Computed values

Q: What does r²SCAN give for W₂Ti₃O₁₂ (space group Pbcn)?
A: The ρ is 4.18 g/cc, the energy relative to competing phases is 106 meV atom⁻¹ and the energy of cohesion is 6.51 eV atom⁻¹.

Q: What does r²SCAN give for CuY₂Ge (space group Amm2)?
A: The K0 is 78 GPa.

Task: estimate the r²SCAN result for a (100) slab of Al₅Ti₄ (space group I4/mmm).
Answer: surface formation energy 2.0 J/m^2

Task: estimate the r2SCAN+rVV10 result for the (001) surface of Cu2In2Te3S (space group C2).
Answer: surface formation energy 0.6 J/m^2

Task: estimate the r2SCAN+U+rVV10 result for Lu3CuO6 (space group P-1).
Answer: magnetic moment per atom 0.0 Bohr magnetons per atom

Q: What does r2SCAN+U give for MnZn₃S₄ (space group I4̄2m)?
A: The highest magnetic moment on any atom is 4.30 Bohr magnetons, the magnetic polarization J is 0.00 T and the magnetic energy difference ΔE = E_other − EFM (lowest-energy other order) is -3 meV per magnetic atom.

Task: estimate the HSE06+D3 result for CaBi2Te4 (space group R-3m).
Answer: theoretical band gap 1.1 eV

Task: estimate the r²SCAN result for Al₂O₃ (space group Pbcn).
Answer: shear modulus 164 GPa and elastic modulus (E) 406 GPa
As measured, Al2O3 (phase not stated) has a shear modulus of 154 GPa (ceramic) and a Young's modulus of 390 GPa (fiber).

Q: What does r²SCAN give for Ti₂Cd₃O₇ (space group Cmc2₁)?
A: The magnetic moment per atom is 0.0 Bohr magnetons per atom.

Task: estimate the Boltzmann equation in r2SCAN+rVV10 result for CdNdAsO (space group P4/nmm).
Answer: fraction of the phonon thermal conductivity carried by interband tunneling at room temperature (r2SCAN BTE) 2.88 %, ratio of maximum to minimum directional lattice thermal conductivity at room temperature from the Boltzmann transport equation with the r2SCAN functional 2.02, minimum over directions of the lattice thermal conductivity κl at room temperature from r2SCAN Boltzmann transport 2.38 W m⁻¹ K⁻¹, average phonon linewidth-to-frequency ratio at room temperature from the Boltzmann transport equation with r2SCAN 2.25 % and average κ_lat (r2SCAN+vdW, 300 K) 4 W m⁻¹ K⁻¹

Q: What does r²SCAN give for a (130) slab of IrSc₃O (space group Cmcm)?
A: The vacuum work function is 3.6 eV.

Task: estimate the r2SCAN+U result for V₂ZnO₄ (space group I4₁/a).
Answer: thermal-conductivity-weighted median phonon mean free path Λ50 at room temperature (Boltzmann transport, r2SCAN with Hubbard U) 161.4 nm and four-phonon scattering fraction for heat-carrying modes at room temperature from the Boltzmann transport equation with r2SCAN+U 5.0 %

Task: estimate the r²SCAN result for a (110) slab of clathrate-I Au₃Ba₄Si₂₀.
Answer: surface formation energy 0.9 J/m^2

Q: What does r2SCAN+rVV10 give for Ti5NbC5 (space group C2/m)?
A: The K0 is 239 GPa.

Task: estimate the r2SCAN+rVV10 result for Te₂SeO₇ (space group Pmn2₁).
Answer: cell volume per atom 15 Å3/atom

Task: estimate the r²SCAN result for In₂Au₂Cs (space group C2/m).
Answer: magnetic moment per atom 0.0 Bohr magnetons per atom

Q: What does r2SCAN, Reuss's bound at 300 K give for rock-salt LaP?
A: The r2SCAN Reuss-averaged bulk modulus at room temperature is 73.7 GPa.
In the lab, it shows a bulk modulus of 67 GPa.

Task: estimate the BSE on r2SCAN result for Na4SnO4 (space group P-1).
Answer: X-ray linear dichroism (XLD) at the oxygen K edge 3.24 Mb and energy of the first O K-edge peak below the conduction band minimum (BSE) 1.4 eV

Q: What does HSE give for TiTl₂O₃ (space group Pnma)?
A: The BTE-calculated κ_latt in the direction of easiest heat flow at room temperature (DFT-HSE06) is 1.47 W m⁻¹ K⁻¹.

Task: estimate the r²SCAN result for silver subfluoride (Ag₂F).
Answer: formation enthalpy -0.9 eV atom⁻¹
Experimentally, it has a formation enthalpy of -211 kJ/mol (298.15 K).

Task: estimate the r2SCAN+rVV10 result for pašavaite (Pb₂Pd₃Te₂).
Answer: spin polarization P of the electric current (P < 0 for minority spin) 0.00 %, root mean square Fermi velocity 6.23 10⁵ m/s, ħω_p (minimum over directions) 2.78 eV, bulk resistivity times mean free path, ρ0λ 33.2 10⁻¹⁶ Ω m², ρλ figure of merit along the optimum axis 28.6 10⁻¹⁶ Ω m² and resistivity times electron mean free path along the axis where the product is largest 45.3 10⁻¹⁶ Ω m²

Q: What does r²SCAN give for Zn2SiO4 (space group Pbca)?
A: The theoretical band gap is 3.4 eV.
When Zn2SiO4 (willemite, R-3) is measured, the band gap is 5.4 eV.

Q: What does an independent-particle absorption spectrum (r2SCAN, shifted to HSE06's gap) give for SnCaI₄ (space group C2/m) (gap: HSE06, wavelength: 248, thickness: 500)?
A: The theoretical optical absorption edge minus bandgap is 0.19 eV, the n at 248 nm is 2.67 and the birefringence Δn at 248 nm is 0.721.

Q: What does ensemble Monte Carlo (on r2SCAN's valleys corrected by HSE06) give for Zn₂CdMgS₄ (space group I4̄2m)?
A: The electron velocity roll-off from the peak field Ep to 2E_p is 32 %, the peak electron drift velocity is 1.89 10⁷ cm/s, the field strength at which the electron drift velocity rises to 90% of its maximum is 71 kV/cm, the μe along the field (Monte Carlo) is 380 cm2/V·s, the threshold field Eth for peak electron velocity is 92 kV/cm and the average energy per electron in an electric field of 100 kV/cm is 0.518 eV.

Q: What does r²SCAN give for Hf3BN2 (space group Cmcm)?
A: The electrical resistivity due to phonon scattering at room temperature in the direction of highest conductivity, calculated with r²SCAN is 19.06 micro-ohm cm, the resistivity ratio of the least conductive to the most conductive direction at the r2SCAN level is 5.78, the phonon-limited resistivity at 77 K from the Ziman formula (r2SCAN) is 3.38 micro-ohm cm, the r2SCAN relative temperature coefficient of the electron-phonon resistivity, d(ln ρ)/dT, at room temperature is 0.426 % per K, the Drude mean free time of electrons at room temperature from the r2SCAN functional is 8.1 fs and the intraband plasma energy at the r2SCAN level is 4.65 eV.

Q: What does Boltzmann equation in PBEsol give for Zr₃Y₄O₁₂ (space group P1̄) (temperature: 300, grain: 20)?
A: The average lattice thermal conductivity at room temperature from the Boltzmann transport equation (PBEsol) is 5.88 W m⁻¹ K⁻¹, the phonon thermal conductivity κph in the direction where it is lowest, from the Boltzmann equation with the PBEsol functional at room temperature is 4.78 W m⁻¹ K⁻¹, the lattice thermal conductivity anisotropy κ_max/κ_min at room temperature (PBEsol, BTE) is 1.44, the mean frequency-normalised phonon broadening at room temperature from Boltzmann transport with the PBEsol functional is 2.23 %, the coherence fraction κC/κL at room temperature (PBEsol, BTE) is 9.71 % and the orientation-averaged lattice thermal conductivity κ_lat including grain-boundary scattering (d = 20 nm, T = 300 K, PBEsol-BTE) is 2.61 W m⁻¹ K⁻¹.

Q: What does r²SCAN give for V₂RhSe₄ (space group C2/m)?
A: The highest magnetic moment on any atom is 1.82 Bohr magnetons, the magnetic polarization J is 0.00 T, the magnitude of the spin polarisation P at the Fermi energy is 0.00 % and the magnetic energy difference ΔE = E_other − EFM (lowest-energy other order) is -30 meV per magnetic atom.

Task: estimate the r2SCAN with independent particles and HSE06's gap, where absorption reaches 1 per μm result for GaZn₂O₂N (space group Cmc2₁).
Answer: E(α = 1 μm⁻¹) 2.72 eV

Q: What does HSE give for SnGe2O6 (space group P42/mnm)?
A: The theoretical Eg^dir is 3.30 eV, the ρ is 6.54 g/cc and the energy relative to competing phases is 36 meV atom⁻¹.

Q: What does r²SCAN give for Ca2ZrO4 (space group Pbam)?
A: The shear modulus is 74 GPa and the elastic modulus (E) is 187 GPa.

Q: What does r2SCAN0 give for Ga₄Sr₃O₉ (space group Cmm2)?
A: The magnetic moment per atom is 0.0 Bohr magnetons per atom.

Q: What does r²SCAN give for Zr2Ge (space group I4/mcm)?
A: The electron–phonon coupling constant times mean square phonon energy (r2SCAN, including any spin–orbit correction) is 104 meV² and the Allen-Dynes logarithmic average frequency ωln (r2SCAN, any SOC correction included) is 19.0 meV.